Within GGA-PBEsol, rhombohedral SrAg4Sb2 [R-3m] (+3% uniaxial strain along [11-20]) is found to have an electronic DOS in a window of about ±0.2 eV centered on the Fermi energy of 0.158 states/eV per atom, an elastic strain energy of 2.369 meV per atom and a uniaxial stress (+ tensile, − compressive) of 1.528 GPa.